Calculated properties

1. pristine TiN(100), reaction SiMe2(nOct)(NMe2) → SiMe2(nOct)* + NMe2* (SiMe2(nOct)(NMe2) = (dimethylamino)dimethyl(octyl)silane), lateral cell area: 1.78 nm²: r2SCAN+rVV10 Si-N distance at the transition state (a bond that the reaction breaks) 1.96 Å, lower bound on the transition state's imaginary frequency 176 cm-1
2. H-terminated 4H-SiC(0001) (one H per surface Si atom), reaction Si-H* + Hf(NEtMe)4 → Si-NEtMe* + HfH(NEtMe)3 (Hf(NEtMe)4 = tetrakis(ethylmethylamido)hafnium), lateral cell area: 1.56 nm²: r2SCAN+rVV10 (remark: on the hexagonally stacked one of this polytype's two terraces) Si-N distance at the transition state (a bond that the reaction forms) 2.13 Å, Hf-H distance at the transition state (a bond that the reaction forms) 2.40 Å, Si-H distance at the transition state (a bond that the reaction breaks) 1.63 Å, lower bound on the transition state's imaginary frequency 31 cm-1
3. β-Si3N4(0001) with 6.0 Si-H and 6.0 NH per nm², reaction Si-H* + HfCp(NMe2)3 → Si-NMe2* + HfH(C5H5)(NMe2)2 (HfCp(NMe2)3 = (cyclopentadienyl)tris(dimethylamido)hafnium), 1.50 nm² cell: r2SCAN+rVV10 Si-N distance at the transition state (a bond that the reaction forms) 1.93 Å, Hf-H distance at the transition state (a bond that the reaction forms) 2.12 Å, Si-H distance at the transition state (a bond that the reaction breaks) 2.11 Å, lower bound on the transition state's imaginary frequency 238 cm-1
4. bare β-Mo2N(001), reaction SiMe3(NMe2) → SiMe3* + NMe2* (SiMe3(NMe2) = (dimethylamino)trimethylsilane), lateral cell area: 1.44 nm²: r2SCAN+rVV10 (remark: r2SCAN+rVV10's magnetism here may be an artefact; the slab has a lower form) Si-N distance at the transition state (a bond that the reaction breaks) 2.02 Å, lower bound on the transition state's imaginary frequency 100 cm-1